tetragonal MgPd4Cu4 (space group I4/mmm); PET-OMat-S (machine-learned potential); stiffness matrix element C44 74.11 GPa; νH 0.336; longitudinal sound speed in the polycrystalline material 4.602 km/s; isotropic aggregate VS 2.287 km/s; Debye temperature (elastic) 317.5 K
monoclinic Na2AlScTe4 (space group P2/m); PBEsol; formation enthalpy -0.9 eV per atom
monoclinic Ag8Sn2Sb (space group C2/m); MACE-MPA-0 (machine-learned potential); volume 21 Å³/atom
CuZnO2 (space group P3m1); PBEsol+DMFT; largest long-lived d-shell local moment in the paramagnetic state 0.949 μB; max. d-shell μ_inst 0.978 μB